Relaxed structures from a DFT study of these cases:
- MoO2Cl2 adsorbed on a full inhibitor layer of (dimethylamino)trimethylsilane (bound by SiMe3(NMe2) → SiC5H14N* + ½ H2; 2.0 per nm²) on bare tetragonal W2N(001), of the β-Mo2N type
- the reaction MoO2Cl2 → MoO2Cl* + Cl* at a full inhibitor layer of (dimethylamino)trimethylsilane (bound by SiMe3(NMe2) → SiC5H14N* + ½ H2; 2.0 per nm²) on bare tetragonal W2N(001), of the β-Mo2N type
- MoO2Cl2 adsorbed on a full inhibitor layer of (dimethylamino)trimethylsilane (bound by SiMe3(NMe2) → SiC5H14N* + ½ H2; 2.0 per nm²), less one molecule per cell, on bare tetragonal W2N(001), of the β-Mo2N type
- the reaction MoO2Cl2 → MoO2Cl* + Cl* at a full inhibitor layer of (dimethylamino)trimethylsilane (bound by SiMe3(NMe2) → SiC5H14N* + ½ H2; 2.0 per nm²), less one molecule per cell, on bare tetragonal W2N(001), of the β-Mo2N type

They can include metastable forms and reference structures, such as a clean host or a free molecule. Learned potentials proposed many of the starting structures, and made any amorphous part.

A slab (C15Cl2H42MoN35O2Si3W64, net moment 0.1 μB), relaxed in r2SCAN+rVV10 with the first 48 atoms held:
164
Lattice="12.1025 0 0 0 12.1025 0 0 0 25" pbc="T T F"
W 3.026 0 6
W 9.077 0 6
W 0 3.026 6
W 6.051 3.026 6
W 3.026 6.051 6
W 9.077 6.051 6
W 0 9.077 6
W 6.051 9.077 6
N 4.538 1.513 6.143
N 10.59 1.513 6.143
N 1.513 4.538 6.143
N 7.564 4.538 6.143
N 4.538 7.564 6.143
N 10.59 7.564 6.143
N 1.513 10.59 6.143
N 7.564 10.59 6.143
W 0 0 6.286
W 6.051 0 6.286
W 3.026 3.026 6.286
W 9.077 3.026 6.286
W 0 6.051 6.286
W 6.051 6.051 6.286
W 3.026 9.077 6.286
W 9.077 9.077 6.286
W 1.513 1.513 7.96
W 7.564 1.513 7.96
W 4.538 4.538 7.96
W 10.59 4.538 7.96
W 1.513 7.564 7.96
W 7.564 7.564 7.96
W 4.538 10.59 7.96
W 10.59 10.59 7.96
N 3.026 0 8.103
N 9.077 0 8.103
N 0 3.026 8.103
N 6.051 3.026 8.103
N 3.026 6.051 8.103
N 9.077 6.051 8.103
N 0 9.077 8.103
N 6.051 9.077 8.103
W 4.538 1.513 8.246
W 10.59 1.513 8.246
W 1.513 4.538 8.246
W 7.564 4.538 8.246
W 4.538 7.564 8.246
W 10.59 7.564 8.246
W 1.513 10.59 8.246
W 7.564 10.59 8.246
N 4.547 4.54 10.042
W 0.02 6.059 10.001
N 1.518 7.546 10.021
W 9.059 9.091 10.02
N 10.58 10.6 10.029
W 6.072 0.034 10.141
N 1.527 1.504 10.053
N 7.564 1.533 10.054
W 3.074 3.036 10.121
W 9.077 3.047 10.125
N 10.623 4.546 10.067
W 6.035 6.027 10.071
N 7.551 7.57 10.063
W 2.996 9.059 10.143
N 4.54 10.586 10.05
W 0 12.078 10.125
W 3.047 0.016 10.32
W 12.101 3.01 10.311
W 9.018 5.991 10.264
W 0.062 9.1 10.323
W 9.064 12.088 10.348
W 6.023 2.992 10.37
W 3.026 6.077 10.371
W 6.033 9.077 10.366
W 10.583 1.516 11.925
W 1.47 4.551 11.914
W 10.571 7.495 11.93
W 1.491 1.546 12.04
W 4.547 1.488 11.968
W 7.616 4.615 12.013
W 4.575 7.54 12.042
W 10.669 10.528 12.043
W 4.533 10.618 12.037
W 7.559 10.564 12.023
W 1.524 10.672 12.026
W 4.42 4.496 12.144
W 10.423 4.512 12.129
N 0.053 6.043 12.095
W 1.532 7.745 12.149
N 9.071 9.091 12.136
W 7.565 1.426 12.152
N 9.005 2.953 12.25
N 6.021 6.006 12.209
W 7.69 7.416 12.208
N 12.076 0.03 12.287
N 3.007 2.956 12.281
N 3.065 9.155 12.312
N 6.01 12.092 12.343
O 10.58 7.498 13.902
H 10.164 1.916 14.039
H 1.776 3.992 13.988
H 9.896 0.107 14.11
H 2.074 5.808 14.072
Mo 9.249 6.295 14.123
O 7.716 7.436 14.123
H 10.314 10.039 14.087
C 4.68 7.513 14.239
C 7.449 10.432 14.221
C 1.226 7.897 14.314
H 3.612 11.477 14.336
N 8.159 1.256 14.419
N 3.794 4.607 14.4
H 6.501 9.902 14.411
N 1.608 10.851 14.382
H 1.794 0.849 14.486
C 9.617 1.073 14.526
C 2.337 4.832 14.476
H 5.645 7.968 14.501
H 0.122 0.258 14.614
Cl 10.827 4.408 14.568
H 3.908 8.162 14.644
H 8.21 9.747 14.6
H 3.427 2.547 14.68
H 8.406 3.331 14.716
H 0.517 7.133 14.653
H 3.395 9.738 14.657
H 2.164 7.708 14.848
C 1.147 0.052 14.9
H 5.076 0.74 14.892
H 6.858 4.998 14.865
C 2.998 10.728 14.857
H 6.787 2.723 15.038
H 5.088 3.052 14.983
C 10.938 9.985 15.002
C 7.84 2.506 15.146
C 4.051 3.335 15.109
Si 0.625 9.458 15.066
Si 4.644 5.995 15.273
Si 7.376 11.925 15.276
H 1.965 4.79 15.506
H 10.832 10.936 15.523
H 9.956 1.139 15.568
H 10.389 9.229 15.575
C 5.665 0.396 15.745
C 6.303 5.335 15.751
H 3.062 10.928 15.932
H 1.244 0.096 15.991
H 8.096 2.432 16.21
H 3.821 3.416 16.179
H 6.879 6.139 16.209
H 5.144 11.655 16.202
H 5.701 1.196 16.488
H 6.25 4.513 16.468
Cl 9.353 6.608 16.541
H 2.701 6.683 16.741
H 9.26 11.307 16.848
C 3.704 6.276 16.877
C 0.931 9.426 16.921
C 8.244 11.691 16.923
H 1.963 9.18 17.177
H 0.299 8.635 17.337
H 0.662 10.353 17.436
H 8.256 0.489 17.543
H 3.627 5.377 17.495
H 4.277 7.007 17.456
H 7.672 10.932 17.467

A slab (C15Cl2H42MoN35O2Si3W64, net moment 0.1 μB), relaxed in r2SCAN+rVV10 with the first 48 atoms held:
164
Lattice="12.1025 0 0 0 12.1025 0 0 0 25" pbc="T T F"
W 3.026 0 6
W 9.077 0 6
W 0 3.026 6
W 6.051 3.026 6
W 3.026 6.051 6
W 9.077 6.051 6
W 0 9.077 6
W 6.051 9.077 6
N 4.538 1.513 6.143
N 10.59 1.513 6.143
N 1.513 4.538 6.143
N 7.564 4.538 6.143
N 4.538 7.564 6.143
N 10.59 7.564 6.143
N 1.513 10.59 6.143
N 7.564 10.59 6.143
W 0 0 6.286
W 6.051 0 6.286
W 3.026 3.026 6.286
W 9.077 3.026 6.286
W 0 6.051 6.286
W 6.051 6.051 6.286
W 3.026 9.077 6.286
W 9.077 9.077 6.286
W 1.513 1.513 7.96
W 7.564 1.513 7.96
W 4.538 4.538 7.96
W 10.59 4.538 7.96
W 1.513 7.564 7.96
W 7.564 7.564 7.96
W 4.538 10.59 7.96
W 10.59 10.59 7.96
N 3.026 0 8.103
N 9.077 0 8.103
N 0 3.026 8.103
N 6.051 3.026 8.103
N 3.026 6.051 8.103
N 9.077 6.051 8.103
N 0 9.077 8.103
N 6.051 9.077 8.103
W 4.538 1.513 8.246
W 10.59 1.513 8.246
W 1.513 4.538 8.246
W 7.564 4.538 8.246
W 4.538 7.564 8.246
W 10.59 7.564 8.246
W 1.513 10.59 8.246
W 7.564 10.59 8.246
N 4.546 4.539 10.043
W 0.019 6.06 10.001
N 1.517 7.546 10.021
W 9.057 9.091 10.027
N 10.582 10.601 10.028
W 6.072 0.035 10.139
N 1.526 1.504 10.053
N 7.562 1.532 10.052
W 3.074 3.035 10.12
W 9.076 3.044 10.126
N 10.623 4.544 10.067
W 6.034 6.028 10.074
N 7.551 7.57 10.062
W 2.995 9.06 10.145
N 4.54 10.584 10.051
W 0.001 12.081 10.124
W 3.049 0.015 10.317
W 12.101 3.009 10.312
W 9.018 5.992 10.265
W 0.059 9.099 10.322
W 9.063 12.085 10.348
W 6.022 2.992 10.37
W 3.026 6.077 10.37
W 6.034 9.077 10.368
W 10.586 1.512 11.925
W 1.469 4.55 11.913
W 10.57 7.494 11.931
W 1.5 1.539 12.04
W 4.547 1.488 11.967
W 7.616 4.615 12.012
W 4.57 7.539 12.044
W 10.662 10.529 12.039
W 4.528 10.622 12.038
W 7.558 10.566 12.027
W 1.525 10.673 12.028
W 4.422 4.496 12.144
W 10.423 4.514 12.129
N 0.052 6.044 12.095
W 1.535 7.746 12.15
N 9.072 9.093 12.146
W 7.573 1.428 12.151
N 9.01 2.954 12.25
N 6.023 6.007 12.211
W 7.692 7.419 12.21
N 12.076 0.026 12.286
N 3.007 2.96 12.278
N 3.066 9.156 12.314
N 6.011 12.095 12.339
O 10.578 7.497 13.904
H 10.174 1.903 14.043
H 1.773 3.982 13.986
H 9.896 0.096 14.129
H 2.064 5.799 14.064
Mo 9.25 6.29 14.124
O 7.717 7.431 14.125
H 10.354 10.037 14.125
C 4.675 7.512 14.241
C 7.448 10.435 14.227
C 1.232 7.895 14.316
H 3.616 11.495 14.325
N 8.163 1.258 14.418
N 3.786 4.606 14.401
H 6.506 9.897 14.42
N 1.616 10.854 14.384
H 1.778 0.855 14.482
C 9.619 1.068 14.534
C 2.328 4.825 14.472
H 5.645 7.958 14.502
H 0.115 0.244 14.618
Cl 10.836 4.405 14.565
H 0.513 7.137 14.647
H 3.91 8.17 14.645
H 8.218 9.758 14.603
H 3.434 2.542 14.673
H 8.426 3.33 14.715
H 3.414 9.757 14.665
H 2.168 7.686 14.846
C 1.143 0.051 14.9
H 5.079 0.76 14.892
H 6.844 4.999 14.876
C 3.01 10.746 14.855
H 6.794 2.74 15.004
H 5.086 3.062 15
C 10.961 9.972 15.049
C 7.843 2.513 15.136
C 4.046 3.335 15.111
Si 0.651 9.455 15.085
Si 4.63 5.996 15.277
Si 7.374 11.932 15.277
H 1.954 4.787 15.501
H 9.953 1.14 15.577
H 10.415 9.205 15.608
H 10.85 10.917 15.58
C 5.666 0.412 15.744
C 6.288 5.335 15.76
H 3.075 10.957 15.927
H 1.244 0.099 15.991
H 8.075 2.44 16.206
H 3.801 3.413 16.178
H 6.862 6.139 16.219
H 5.142 11.675 16.203
H 5.71 1.211 16.487
H 6.232 4.514 16.477
Cl 9.339 6.566 16.543
H 2.68 6.68 16.739
C 3.684 6.276 16.877
C 1.005 9.425 16.932
H 9.193 11.18 16.857
C 8.244 11.709 16.927
H 2.038 9.155 17.16
H 0.367 8.65 17.369
H 0.772 10.359 17.45
H 8.401 0.539 17.475
H 3.608 5.377 17.495
H 4.253 7.009 17.457
H 7.588 11.086 17.543

A slab (C15Cl2H42MoN35O2Si3W64, net moment 0.1 μB), relaxed in r2SCAN+rVV10 with the first 48 atoms held:
164
Lattice="12.1025 0 0 0 12.1025 0 0 0 25" pbc="T T F"
W 3.026 0 6
W 9.077 0 6
W 0 3.026 6
W 6.051 3.026 6
W 3.026 6.051 6
W 9.077 6.051 6
W 0 9.077 6
W 6.051 9.077 6
N 4.538 1.513 6.143
N 10.59 1.513 6.143
N 1.513 4.538 6.143
N 7.564 4.538 6.143
N 4.538 7.564 6.143
N 10.59 7.564 6.143
N 1.513 10.59 6.143
N 7.564 10.59 6.143
W 0 0 6.286
W 6.051 0 6.286
W 3.026 3.026 6.286
W 9.077 3.026 6.286
W 0 6.051 6.286
W 6.051 6.051 6.286
W 3.026 9.077 6.286
W 9.077 9.077 6.286
W 1.513 1.513 7.96
W 7.564 1.513 7.96
W 4.538 4.538 7.96
W 10.59 4.538 7.96
W 1.513 7.564 7.96
W 7.564 7.564 7.96
W 4.538 10.59 7.96
W 10.59 10.59 7.96
N 3.026 0 8.103
N 9.077 0 8.103
N 0 3.026 8.103
N 6.051 3.026 8.103
N 3.026 6.051 8.103
N 9.077 6.051 8.103
N 0 9.077 8.103
N 6.051 9.077 8.103
W 4.538 1.513 8.246
W 10.59 1.513 8.246
W 1.513 4.538 8.246
W 7.564 4.538 8.246
W 4.538 7.564 8.246
W 10.59 7.564 8.246
W 1.513 10.59 8.246
W 7.564 10.59 8.246
N 7.561 1.53 10.049
W 9.053 3.021 10.004
N 4.544 4.552 10.035
W 6.031 6.033 10.046
W 0.029 6.068 10.009
N 1.507 7.55 10.037
W 9.073 9.089 9.962
N 4.548 10.587 10.046
N 10.583 10.586 10.015
W 6.088 0.045 10.141
N 1.531 1.504 10.054
W 3.074 3.043 10.119
N 10.603 4.528 10.05
N 7.555 7.583 10.062
W 0 12.048 10.132
W 2.971 9.057 10.154
W 0 3.034 10.31
W 9.056 6.017 10.264
W 3.012 12.081 10.324
W 9.07 12.076 10.347
W 6.004 2.982 10.351
W 3.024 6.08 10.381
W 0.065 9.131 10.356
W 6.021 9.068 10.373
W 4.561 1.493 11.949
W 10.586 1.543 11.909
W 1.476 4.547 11.928
W 1.462 1.563 12.032
W 7.64 4.625 11.978
W 10.484 7.442 11.989
W 4.556 7.526 12.043
W 4.528 10.62 12.038
W 7.569 10.553 12.008
W 7.566 1.436 12.142
N 9.05 3.018 12.11
W 4.435 4.47 12.137
N 0.066 6.078 12.127
N 9.079 9.077 12.054
W 10.656 10.576 12.094
W 1.56 10.667 12.052
W 10.498 4.602 12.21
N 6.016 5.997 12.185
W 7.644 7.404 12.216
W 1.517 7.747 12.195
N 0.001 0.032 12.292
N 3.001 2.946 12.27
N 3.071 9.146 12.317
N 6.015 12.088 12.336
H 10.226 2.18 13.926
H 1.835 3.888 14.017
H 2.112 5.701 14.017
Mo 9.317 6.256 13.959
H 3.595 12.057 13.971
H 10.138 0.324 14.088
O 10.452 4.652 14.105
O 7.759 7.426 14.099
C 4.588 7.467 14.241
C 7.474 10.476 14.2
H 1.584 0.927 14.421
N 8.289 1.343 14.358
C 9.766 1.29 14.428
N 3.848 4.542 14.391
C 1.167 7.956 14.385
H 6.472 10.07 14.419
Cl 10.713 10.151 14.392
H 3.939 10.314 14.359
N 1.884 10.928 14.438
C 2.385 4.746 14.472
H 0.093 7.745 14.507
H 3.553 2.463 14.62
H 3.702 8.016 14.552
H 5.47 8.048 14.552
H 8.174 9.717 14.555
C 3.325 11.198 14.603
H 8.495 3.42 14.678
H 6.869 2.784 14.947
H 6.961 5.058 14.856
H 1.654 7.146 14.944
H 0.152 12.07 14.875
C 1.229 0.036 14.976
H 5.177 3.033 15.018
H 5.291 0.77 15.131
C 7.922 2.585 15.083
C 4.124 3.268 15.09
Si 4.678 5.946 15.274
Si 7.616 11.968 15.264
H 10.118 1.427 15.457
H 2.018 4.755 15.503
Si 1.476 9.415 15.494
H 3.572 11.46 15.631
C 6.38 5.372 15.727
C 5.965 0.44 15.922
H 1.498 0.197 16.027
H 3.837 3.319 16.147
H 8.15 2.507 16.153
H 6.92 6.209 16.176
Cl 9.937 6.836 16.177
H 3.957 9.088 16.276
H 5.506 11.693 16.434
H 6.352 4.558 16.456
H 9.677 11.357 16.561
H 6.065 1.246 16.651
H 11.428 9.081 16.712
C 2.959 9.278 16.666
C 0.18 9.749 16.824
H 11.901 10.77 16.838
C 8.677 11.723 16.786
C 3.781 6.058 16.923
H 2.743 6.384 16.87
H 2.989 10.195 17.265
H 8.753 0.518 17.406
H 2.717 8.48 17.369
H 8.189 10.952 17.39
H 3.811 5.103 17.454
H 4.318 6.777 17.546
H 0.634 9.558 17.799

A slab (C10Cl2H28MoN34O2Si2W64, net moment 0.4 μB), relaxed in r2SCAN+rVV10 with the first 48 atoms held:
143
Lattice="12.1025 0 0 0 12.1025 0 0 0 25" pbc="T T F"
W 3.026 0 6
W 9.077 0 6
W 0 3.026 6
W 6.051 3.026 6
W 3.026 6.051 6
W 9.077 6.051 6
W 0 9.077 6
W 6.051 9.077 6
N 4.538 1.513 6.143
N 10.59 1.513 6.143
N 1.513 4.538 6.143
N 7.564 4.538 6.143
N 4.538 7.564 6.143
N 10.59 7.564 6.143
N 1.513 10.59 6.143
N 7.564 10.59 6.143
W 0 0 6.286
W 6.051 0 6.286
W 3.026 3.026 6.286
W 9.077 3.026 6.286
W 0 6.051 6.286
W 6.051 6.051 6.286
W 3.026 9.077 6.286
W 9.077 9.077 6.286
W 1.513 1.513 7.96
W 7.564 1.513 7.96
W 4.538 4.538 7.96
W 10.59 4.538 7.96
W 1.513 7.564 7.96
W 7.564 7.564 7.96
W 4.538 10.59 7.96
W 10.59 10.59 7.96
N 3.026 0 8.103
N 9.077 0 8.103
N 0 3.026 8.103
N 6.051 3.026 8.103
N 3.026 6.051 8.103
N 9.077 6.051 8.103
N 0 9.077 8.103
N 6.051 9.077 8.103
W 4.538 1.513 8.246
W 10.59 1.513 8.246
W 1.513 4.538 8.246
W 7.564 4.538 8.246
W 4.538 7.564 8.246
W 10.59 7.564 8.246
W 1.513 10.59 8.246
W 7.564 10.59 8.246
N 1.51 1.524 10.044
N 7.541 1.508 10.049
N 4.528 4.554 10.034
N 1.535 7.553 10.024
N 4.552 10.585 10.031
W 3.033 3.045 10.139
W 9.058 3.017 10.133
N 10.59 4.539 10.065
W 6.018 6.042 10.087
W 0.045 6.078 10.119
N 7.566 7.583 10.052
W 3.019 9.051 10.133
W 9.091 9.109 10.147
N 10.617 10.603 10.086
W 0.009 12.092 10.061
W 6.06 12.082 10.052
W 9.058 0.014 10.317
W 0.023 3.061 10.319
W 9.082 6.056 10.301
W 6.029 9.057 10.337
W 3.017 12.095 10.311
W 6.044 3.069 10.353
W 3.028 6.061 10.404
W 0.026 9.056 10.36
W 4.553 1.471 11.92
W 7.563 4.588 11.94
W 10.575 7.489 11.944
W 1.571 1.558 12.042
W 1.452 4.521 11.963
W 7.612 7.548 12.039
W 1.526 10.64 12.009
W 4.441 10.597 12.041
W 10.625 1.426 12.086
W 4.522 4.484 12.141
W 10.573 4.554 12.058
W 4.601 7.556 12.056
W 10.406 10.545 12.103
W 7.523 10.647 12.064
N 6.009 0.019 12.171
W 7.739 1.576 12.158
N 6.067 6.026 12.224
W 1.414 7.627 12.193
N 0.042 12.076 12.192
N 3.031 3.023 12.326
N 9.105 3.138 12.332
N -0.001 6.027 12.325
N 3.014 9.041 12.276
N 9.062 8.975 12.334
Mo 9.016 0.24 14.109
O 10.551 1.297 14.056
O 7.622 1.48 14.11
H 10.982 10.838 14.145
H 7.374 4.593 14.23
H 3.8 11.344 14.196
C 4.824 7.464 14.274
N 1.752 10.809 14.342
H 2.003 0.804 14.354
N 4.431 4.488 14.424
C 1.169 7.847 14.373
H 2.419 3.815 14.534
H 2.614 5.586 14.506
H 10.413 9.149 14.548
H 3.495 9.595 14.541
Cl 7.403 10.454 14.509
H 4.288 2.384 14.599
H 5.518 8.253 14.605
H 0.318 0.281 14.652
H 5.95 2.994 14.675
H 7.87 6.228 14.742
H 0.37 7.167 14.71
C 3.165 10.61 14.743
C 1.361 0.044 14.848
H 3.874 7.708 14.761
C 3.027 4.652 14.89
H 2.067 7.515 14.91
C 11.04 9.983 14.871
C 4.924 3.197 14.975
C 7.199 5.396 14.973
Si 5.392 5.911 15.097
Si 0.735 9.481 15.102
H 10.608 10.398 15.787
H 3.312 10.826 15.807
H 1.557 0.129 15.922
H 7.539 4.951 15.913
H 2.976 4.656 15.984
H 4.857 3.187 16.069
Cl 9.162 0.33 16.526
C 5.043 6.009 16.937
C 1.048 9.533 16.947
H 4.041 6.38 17.162
H 2.057 9.215 17.218
H 5.751 6.727 17.363
H 0.35 8.839 17.425
H 0.862 10.516 17.385
H 5.191 5.065 17.469

A slab (C10Cl2H28MoN34O2Si2W64, net moment 0.3 μB), relaxed in r2SCAN+rVV10 with the first 48 atoms held:
143
Lattice="12.1025 0 0 0 12.1025 0 0 0 25" pbc="T T F"
W 3.026 0 6
W 9.077 0 6
W 0 3.026 6
W 6.051 3.026 6
W 3.026 6.051 6
W 9.077 6.051 6
W 0 9.077 6
W 6.051 9.077 6
N 4.538 1.513 6.143
N 10.59 1.513 6.143
N 1.513 4.538 6.143
N 7.564 4.538 6.143
N 4.538 7.564 6.143
N 10.59 7.564 6.143
N 1.513 10.59 6.143
N 7.564 10.59 6.143
W 0 0 6.286
W 6.051 0 6.286
W 3.026 3.026 6.286
W 9.077 3.026 6.286
W 0 6.051 6.286
W 6.051 6.051 6.286
W 3.026 9.077 6.286
W 9.077 9.077 6.286
W 1.513 1.513 7.96
W 7.564 1.513 7.96
W 4.538 4.538 7.96
W 10.59 4.538 7.96
W 1.513 7.564 7.96
W 7.564 7.564 7.96
W 4.538 10.59 7.96
W 10.59 10.59 7.96
N 3.026 0 8.103
N 9.077 0 8.103
N 0 3.026 8.103
N 6.051 3.026 8.103
N 3.026 6.051 8.103
N 9.077 6.051 8.103
N 0 9.077 8.103
N 6.051 9.077 8.103
W 4.538 1.513 8.246
W 10.59 1.513 8.246
W 1.513 4.538 8.246
W 7.564 4.538 8.246
W 4.538 7.564 8.246
W 10.59 7.564 8.246
W 1.513 10.59 8.246
W 7.564 10.59 8.246
N 1.506 1.518 10.035
N 7.583 1.554 10.045
W 0.034 6.063 9.971
N 1.533 7.532 10.031
N 10.585 10.608 10.04
W 0.013 12.089 10.041
W 6.076 0.034 10.11
W 3.042 3.054 10.148
N 4.526 4.535 10.05
N 10.603 4.556 10.113
W 6.001 6.037 10.1
N 7.556 7.58 10.054
W 2.996 9.035 10.129
W 9.082 9.109 10.129
N 4.556 10.594 10.054
W 9.064 3.059 10.245
W 3.049 0.02 10.306
W 9.06 0.006 10.347
W 0.015 3.063 10.343
W 9.035 6.031 10.306
W 0.015 9.078 10.323
W 6.026 9.06 10.321
W 6.044 3.001 10.388
W 3.044 6.068 10.415
W 10.573 7.555 11.878
W 7.52 10.558 11.933
W 10.63 1.444 12.004
W 1.593 1.515 12.033
W 4.499 1.487 11.953
W 1.401 4.522 11.974
W 7.708 4.546 11.976
N 12.086 6.108 12.036
W 7.555 7.563 12.045
W 4.485 10.587 12.039
W 1.529 10.654 11.994
W 4.577 7.569 12.058
W 10.552 10.481 12.076
W 7.478 1.376 12.18
W 4.59 4.55 12.181
W 10.535 4.573 12.22
W 1.427 7.75 12.164
N 0.025 12.07 12.167
N 3.042 3.053 12.328
N 6.116 6.011 12.267
N 9.022 9.039 12.343
N 3.032 9.09 12.304
N 5.956 12.019 12.328
N 9.018 4.432 13.514
Mo 9.09 2.566 13.909
O 10.642 1.474 13.954
H 10.58 11.065 14.037
O 7.505 1.51 14.1
Cl 0.154 4.214 14.14
H 1.94 0.864 14.319
H 7.724 6.498 14.319
C 4.588 7.577 14.255
C 0.899 7.936 14.295
N 1.619 10.877 14.324
H 3.691 11.312 14.345
H 0.216 0.396 14.542
N 4.673 4.614 14.477
H 0.009 7.309 14.481
H 5.071 2.531 14.635
H 2.855 3.542 14.642
H 3.545 7.657 14.578
H 5.098 8.483 14.612
H 10.124 9.397 14.639
H 6.502 3.556 14.667
H 2.674 5.3 14.729
H 3.28 9.599 14.677
C 10.833 10.22 14.745
C 1.241 0.131 14.784
C 2.982 10.627 14.848
C 5.474 3.482 15.003
C 3.299 4.458 15.028
H 1.663 7.497 14.955
Si 0.494 9.596 15.003
Si 5.339 6.196 15.187
C 7.2 6.312 15.268
H 7.696 5.437 15.698
H 10.533 10.761 15.652
H 1.394 0.233 15.865
H 7.403 7.161 15.931
H 3.034 10.846 15.919
H 5.461 3.463 16.098
H 3.325 4.394 16.118
Cl 9.112 2.749 16.303
C 0.737 9.588 16.862
C 4.815 6.231 16.992
H 3.74 6.36 17.13
H 1.714 9.199 17.154
H 12.09 8.921 17.298
H 0.601 10.569 17.325
H 5.306 7.095 17.449
H 5.131 5.353 17.559

A slab (C10Cl2H28MoN34O2Si2W64, net moment 0.4 μB), relaxed in r2SCAN+rVV10 with the first 48 atoms held:
143
Lattice="12.1025 0 0 0 12.1025 0 0 0 25" pbc="T T F"
W 3.026 0 6
W 9.077 0 6
W 0 3.026 6
W 6.051 3.026 6
W 3.026 6.051 6
W 9.077 6.051 6
W 0 9.077 6
W 6.051 9.077 6
N 4.538 1.513 6.143
N 10.59 1.513 6.143
N 1.513 4.538 6.143
N 7.564 4.538 6.143
N 4.538 7.564 6.143
N 10.59 7.564 6.143
N 1.513 10.59 6.143
N 7.564 10.59 6.143
W 0 0 6.286
W 6.051 0 6.286
W 3.026 3.026 6.286
W 9.077 3.026 6.286
W 0 6.051 6.286
W 6.051 6.051 6.286
W 3.026 9.077 6.286
W 9.077 9.077 6.286
W 1.513 1.513 7.96
W 7.564 1.513 7.96
W 4.538 4.538 7.96
W 10.59 4.538 7.96
W 1.513 7.564 7.96
W 7.564 7.564 7.96
W 4.538 10.59 7.96
W 10.59 10.59 7.96
N 3.026 0 8.103
N 9.077 0 8.103
N 0 3.026 8.103
N 6.051 3.026 8.103
N 3.026 6.051 8.103
N 9.077 6.051 8.103
N 0 9.077 8.103
N 6.051 9.077 8.103
W 4.538 1.513 8.246
W 10.59 1.513 8.246
W 1.513 4.538 8.246
W 7.564 4.538 8.246
W 4.538 7.564 8.246
W 10.59 7.564 8.246
W 1.513 10.59 8.246
W 7.564 10.59 8.246
N 1.51 1.522 10.045
N 7.541 1.509 10.049
N 4.526 4.553 10.033
N 1.534 7.554 10.023
N 4.553 10.586 10.031
W 3.033 3.046 10.137
W 9.059 3.017 10.133
N 10.588 4.539 10.064
W 6.019 6.044 10.085
W 0.044 6.077 10.118
N 7.561 7.579 10.05
W 3.019 9.051 10.136
W 9.093 9.104 10.149
N 10.613 10.599 10.085
W 0.008 12.089 10.071
W 6.061 12.081 10.051
W 9.057 0.015 10.314
W 0.024 3.061 10.319
W 9.087 6.063 10.303
W 6.028 9.059 10.339
W 3.009 12.087 10.311
W 6.047 3.072 10.353
W 3.028 6.06 10.404
W 0.026 9.055 10.361
W 4.551 1.47 11.917
W 7.561 4.591 11.941
W 10.577 7.493 11.949
W 1.567 1.553 12.043
W 1.451 4.517 11.962
W 7.619 7.561 12.039
W 1.525 10.635 12.015
W 4.439 10.597 12.043
W 10.621 1.428 12.087
W 4.522 4.479 12.141
W 10.578 4.559 12.059
W 4.603 7.553 12.056
W 7.526 10.648 12.064
W 10.411 10.563 12.101
N 6.011 0.019 12.17
W 7.739 1.577 12.157
N 6.071 6.033 12.219
W 1.419 7.623 12.192
N 0.041 12.074 12.205
N 3.029 3.02 12.324
N 9.108 3.14 12.33
N 0.002 6.028 12.324
N 3.015 9.039 12.277
N 9.075 8.987 12.339
Mo 9.021 0.245 14.116
O 10.551 1.309 14.058
O 7.624 1.481 14.108
H 7.377 4.588 14.231
H 10.981 10.796 14.201
H 3.802 11.362 14.172
C 4.831 7.46 14.274
N 1.763 10.8 14.347
H 1.991 0.797 14.37
N 4.432 4.481 14.423
C 1.189 7.83 14.372
H 2.421 3.802 14.533
H 2.612 5.574 14.508
H 3.524 9.608 14.534
Cl 7.412 10.456 14.512
H 4.287 2.377 14.602
H 5.54 8.241 14.595
H 10.435 9.12 14.628
H 0.313 0.253 14.666
H 5.951 2.986 14.665
H 0.391 7.151 14.713
C 3.184 10.62 14.732
H 7.869 6.22 14.756
H 3.89 7.72 14.771
C 1.359 0.028 14.861
C 3.027 4.64 14.89
H 2.092 7.491 14.897
C 11.068 9.955 14.937
C 4.928 3.19 14.972
C 7.196 5.387 14.978
Si 5.39 5.904 15.098
Si 0.77 9.459 15.12
H 3.343 10.846 15.792
H 1.554 0.108 15.936
H 7.531 4.936 15.917
H 10.656 10.373 15.861
H 2.977 4.643 15.984
H 4.869 3.182 16.066
Cl 9.164 0.34 16.529
C 5.035 6.004 16.937
C 1.149 9.484 16.954
H 4.032 6.375 17.157
H 2.18 9.196 17.171
H 5.741 6.725 17.362
H 0.502 8.75 17.442
H 0.949 10.449 17.426
H 5.183 5.063 17.471
